RPBE + transition-state theory with r2SCAN vibrations run on calcium monosilicide (CaSi) (space group Cmcm), Si interstitial (remark: the same calculation in r2SCAN missed its lab check on diffusion in compounds; a lower path may exist) finished: log10 of the defect's own diffusion coefficient in cm²/s at 300 °C (along c) = -4.6
r2SCAN + transition-state theory with r2SCAN vibrations run on CuAl (space group C2/m), Al–vacancy pair on the Cu sublattice, unit cell angle β = 125° (remark: this method missed its lab check on diffusion in compounds; a lower path may exist) finished: log10 of the defect's own diffusion coefficient in cm²/s at 300 °C (along a) = -15.6